formula	symmetry	case	functional	remark	result
Y₆RuIn₂	P31m, no. 157	Zr on the Y site (14-fold site), 1 in every 18 substituted	DFT (PBEsol)	-	electronic DOS in a window of about ±0.4 eV centered on the Fermi energy 1.208 states/eV per atom
Ca3Pd9B2Sn	P-3m1	Zr substituting for Ca (12-fold site), 1 in 6	WC	-	electronic DOS in a window of about ±0.4 eV centered on the Fermi energy 0.353 states/eV per atom
A15-type V₃Ge	-	Re on the vanadium site, 1 in every 24 substituted	r2SCAN meta-GGA	-	electronic DOS in a window of about ±0.4 eV centered on the Fermi energy 1.098 states/eV per atom
MgFeBi₂O₆	R3, no. 146	Li on the Mg site, 1 in every 4 substituted	r²SCAN+rVV10	-	electronic DOS in a window of about ±0.4 eV centered on the Fermi energy 0.209 states/eV per atom; spin polarisation near the Fermi level 14.93 %; net spin magnetization integrated over the cell 13.59 Bohr magnetons; largest on-site spin moment 3.022 Bohr magnetons
RhIn2	I4/mcm	neutral In-on-Rh antisite, 24-atom cell	r2SCAN meta-GGA	-	electronic DOS in a window of about ±0.4 eV centered on the Fermi energy 0.460 states/eV per atom
platinum	-	substitutional Nb dopant, 12.5% Nb-doped	r2SCAN meta-GGA	-	electronic DOS in a window of about ±0.4 eV centered on the Fermi energy 0.931 states/eV per atom
layered LiMoO2	R-3m	neutral Li-on-Mo antisite, 28-atom cell	HSE06 hybrid DFT	-	electronic DOS in a window of about ±0.4 eV centered on the Fermi energy 0.135 states/eV per atom
HfZrNb₂N₄	P6̄m2, no. 187	neutral vacant Hf site, 32 atoms/cell	MGGAC	-	electronic DOS in a window of about ±0.4 eV centered on the Fermi energy 0.299 states/eV per atom
Pd₂InO₄	I4₁/a, no. 88	neutral vacant Pd site, 28 atoms/cell	DFT (PBEsol)	-	electronic DOS in a window of about ±0.4 eV centered on the Fermi energy 0.634 states/eV per atom
Sc2Au3In	P-3m1	neutral Au-on-In antisite, 36-atom cell	HSE06 hybrid DFT	-	electronic DOS in a window of about ±0.4 eV centered on the Fermi energy 0.405 states/eV per atom
HfZr₄CN₄	I4mm, no. 107	Ti on the Zr site (site 3 of 4), 1 in every 20 substituted	DFT (PBEsol)	-	electronic DOS in a window of about ±0.4 eV centered on the Fermi energy 0.286 states/eV per atom
Zr2Fe8SiGe3	Amm2	-	rMS-RPBEl	-	electronic DOS in a window of about ±0.4 eV centered on the Fermi energy 0.719 states/eV per atom; spin polarisation near the Fermi level -8.17 %; largest on-site spin moment 1.290 Bohr magnetons
Ru₂CoAl₃	Fmmm, no. 69	Zn on the Al site (next to 2 Co and 6 Ru), 1 in every 12 substituted	r2SCAN meta-GGA	-	electronic DOS in a window of about ±0.4 eV centered on the Fermi energy 0.661 states/eV per atom
MoVS₃Se	P1, no. 1	Ta on the Mo site (next to 4 S and 2 Se), 1 in every 4 substituted	HSE06+D3(BJ)	-	electronic DOS in a window of about ±0.4 eV centered on the Fermi energy 0.141 states/eV per atom; spin polarisation near the Fermi level -34.37 %; net spin magnetization integrated over the cell 4.624 Bohr magnetons; largest on-site spin moment 1.261 Bohr magnetons
Mo₁₂PtSi₃	Pmmm, no. 47	neutral vacant Mo site (site 3 of 5), 32 atoms/cell	r2SCAN meta-GGA	-	electronic DOS in a window of about ±0.4 eV centered on the Fermi energy 0.624 states/eV per atom
Ag₄Cu₂Ni₃	Cm, no. 8	-	r2SCAN meta-GGA	-	electronic DOS in a window of about ±0.4 eV centered on the Fermi energy 0.754 states/eV per atom; spin polarisation near the Fermi level -38.96 %; largest on-site spin moment 0.451 Bohr magnetons; mixing energy relative to Ag₄Cu₅ and Ag₄Ni₅ in the C2/m structure 24.27 meV per atom
K₂HfTaO₆	Fm3̄m, no. 225	neutral vacant K site, 40 atoms/cell	HSE03	-	electronic DOS in a window of about ±0.4 eV centered on the Fermi energy 0.487 states/eV per atom
Sr₂Rh₅Zn₅	Pmmm, no. 47	-	DFT (PBEsol)	-	electronic DOS in a window of about ±0.4 eV centered on the Fermi energy 0.632 states/eV per atom
PtNiCuRu	Imm2, no. 44	-	r2SCAN meta-GGA	doubtful	electronic DOS in a window of about ±0.4 eV centered on the Fermi energy 1.304 states/eV per atom
Ta₃GeN	Cmcm, no. 63	-	HSE06 hybrid DFT	-	electronic DOS in a window of about ±0.4 eV centered on the Fermi energy 0.329 states/eV per atom
Ta₄W₃Ru	Pmmm, no. 47	-	r2SCAN meta-GGA	-	electronic DOS in a window of about ±0.4 eV centered on the Fermi energy 0.472 states/eV per atom
Hf₂TaAg	Ama2, no. 40	-	AM05	-	electronic DOS in a window of about ±0.4 eV centered on the Fermi energy 0.782 states/eV per atom
YGa₄Al	Pmma, no. 51	-	r2SCAN meta-GGA	-	electronic DOS in a window of about ±0.4 eV centered on the Fermi energy 0.332 states/eV per atom
TiV	P4/nmm	Hf substituting for Ti, 1 in 16	HSE03	-	electronic DOS in a window of about ±0.4 eV centered on the Fermi energy 1.087 states/eV per atom